First-principles data

| Formula | Space group | System | Functional | Computed smallest direct gap [eV] |
|---|---|---|---|---|
| In2NP | P3m1 | (11-20) surface, 3.8 Å film | DFT (PBEsol) | 1.711 |